Computed values

Crystal & Symmetry & Case & Method & Remark & Substitution energy [eV] \\
\hline
MoIr3 & P63/mmc & Y substituting for Ir, 1 in 18 & rVV10 & doubtful: it includes the strain energy of another functional's geometry & 1.25 \\
GaIr2Ca2Si & P4mm, no. 99 & Y-on-Ca substitution (8-fold site), site fraction 1/8 & PBEsol & - & -0.39 \\